Computed values

[r²SCAN] AlN, germanium-for-aluminum substitution, defect charge of -1: Bader charge of N (mean over 3 atoms 2.0 Å from the defect's centre) = -2.20 e, Bader charge of N (one atom 2.7 Å from the defect's centre) = -2.38 e, Bader charge of Al (mean over 9 atoms 3.1 Å from the defect's centre) = 2.41 e, Bader charge of Al (mean over 2 atoms 3.2 Å from the defect's centre) = 2.41 e, Bader charge of Al (one atom 4.7 Å from the defect's centre) = 2.43 e, Bader charge of N (mean over 2 atoms 4.8 Å from the defect's centre) = -2.41 e
[harmonic transition-state theory on RPBE//rev-vdW-DF2] elementary step cyclo[CH(SiI)CHCHCHCH]* → cyclo[CH(Si)CHCHCHCH]* + I* on the Ni/Si-terminated NiSi(111) surface (remark: the surface itself rearranges): log10 of the forward rate constant in s⁻¹ (200 °C) = 9.5, log10 of the forward rate constant in s⁻¹ (300 °C) = 10.0, log10 of the forward rate constant in s⁻¹ (400 °C) = 10.4, log10 of the backward rate constant in s⁻¹ (300 °C, per site at unit coverages) = 3.0
[r²SCAN on r²SCAN+rVV10 geometries] gaseous hafnium tetrabromide (HfBr4), Hf atom (bonded to 4 Br), molecule in vacuo: Bader charge of Hf (ground state) = 2.15 e, Bader charge of Hf (with the core hole, counting its charge) = 2.04 e
[r²SCAN+rVV10] one Pt atom on defect-free freestanding single-layer GaSe, in its most strongly bound position: distance from the sheet's mid-plane = 0.32 Å, Bader charge of Pt = -1.17 e, Hirshfeld moment of Pt = 0.00 μB, net spin moment = 0 μB, shortest Pt-Ga distance = 2.43 Å, shortest Pt-Se distance = 2.76 Å
[ωB97M-V//ωB97X-D3(BJ)] the gas-phase dissociation PhOMe⁻ (in loosely held pieces) → OPh⁻ + CH3, parent molecule: anisole (remark: not checked against measurements; the ion is at best metastable): dissociation energy at 0 K = 0.11 eV
[r²SCAN+rVV10] ZrO₂ (polar orthorhombic Pca2₁) doped with La on 12.5% of the cation sublattice and charge-balanced by vacancies on 3.12% of O sites, (001) film, biaxial strain ε = 0%, one quasi-random cation arrangement in a Zr₂₈La₄O₆₂ cell (remark: the polar phase is strongly distorted): density = 6.045 g/cm³, effective polar phonon frequency = 264 cm-1
[r²SCAN+rVV10] free-standing puckered SnSe ML with Sb at one Sn site (remark: one charge is never the lowest in HSE06 (negative U); such values missed their lab check): transition level above valence band (+1/0) = 0.98 eV, transition level below conduction band (+1/0) = 0.40 eV, transition level relative to the vacuum level (+1/0) = -3.67 eV, transition level above valence band (0/-1) = 0.80 eV, transition level below conduction band (0/-1) = 0.59 eV, transition level relative to the vacuum level (0/-1) = -3.85 eV
[ωB97X-D3(BJ)] gaseous GeH3N(CH3)2: dipole moment = 0.60 D
[PBEsol] adsorbed Mo5 cluster on an α-cristobalite SiO₂(101) slab with areal densities of 2.4 nm⁻² for OSi(CH3)3 and 2.4 nm⁻² for OH, lowest-energy geometry found, no chemical reaction with the support (remark: the same calculation in r2SCAN+rVV10 missed its lab check; may include a change of the surface itself; an atom lies within the surface; rests on an intact structure that is metastable against reacting with the surface): energy per atom relative to the bulk metal = 3.24 eV, binding energy per atom against free atoms (positive if bound) = 3.88 eV, energy to split into adsorbed clusters of 3 and 2 atoms = 5.29 eV
[DD-r²SCAN] m-HfO₂, phosphorus-for-oxygen substitution, at the O site with 3 Hf neighbors (average distance 2.08 Å), spin moment 0 μB in the +3 charge state and 1 μB in the +2 charge state, with the +3 charge state in a metastable structure (remark: it has rearranged away from the named sites; one charge is never the lowest (negative U); one vibration describes it poorly; the host also self-traps holes; such values missed their lab check): emission width at 0 K (hole capture at charge +2) = 0.41 eV
[PBE0-D3(BJ)//ωB97X-D3(BJ)] gaseous CrBr3, name: chromium tribromide (remark: not checked against measurements; a ground state's spin is unsure): adiabatic ionization energy = 9.74 eV
[RPBE//rev-vdW-DF2] the reaction Mo(OH)N* → MoN* + OH* on Mo/N-terminated β-Mo2N(001) (remark: this method puts whole depositions too far uphill): reaction energy (each species adsorbed separately) = 1.12 eV
[r²SCAN+rVV10] a (110) superlattice of perovskite SrTiO3 and LaScO3, 1 and 1 cation planes in turn, stress-free, space group P21 (remark: not checked against measurements): mean bond length of Ti = 1.950 Å, shortest bond of Ti = 1.887 Å, effective coordination number of Ti = 5.6, largest displacement of Ti from its ideal site = 0.12 Å, largest displacement of O from its ideal site = 0.47 Å
[HSE06 on r²SCAN geometries] low-density amorphous InGaZnO₄ (5.53 g/cm³), Zn atom (bonded to 4 O; to 5 O without the defect; 1.74 Å from the defect) at an O vacancy (charge 0; the missing O was bonded to 1 In, 1 Ga and 1 Zn; nearest metals Ga at 1.5 Å, Zn at 1.7 Å, In at 2.1 Å, Ga at 2.8 Å and Ga at 3.3 Å) (remark: such values missed their lab check; a learned potential made the glass): quadrupole coupling C_Q of ⁶⁷Zn = 13.4 MHz
[ωB97X-D3(BJ)] gaseous AsH2(OiPr)⁺, doublet, cation of: isopropoxyarsine (remark: the ion is at best metastable): zero-point energy = 3.126 eV
[r²SCAN ΔSCF on r²SCAN+rVV10 geometries] clean Mo(110), surface Mo atom (bonded to 10 Mo, and to O of the adsorbate; 0.1 Å above the adsorbate-free surface's top heavy atom) beside intact adsorbed SiMe3(OEt), surface concentration Γ = 0.89 nm⁻² (remark: its lab check passed, but had no case like this): core-level Mo 3d5/2 binding energy (from the Fermi level, calibrated to one measured line) = 227.85 eV, core-level Mo 3d5/2 binding-energy shift (relative to the substrate's own line) = -0.04 eV, initial-state part of the Mo 3d5/2 shift (relative to the substrate's own line) = 0.12 eV, final-state (screening) part of the Mo 3d5/2 shift (relative to the substrate's own line) = -0.16 eV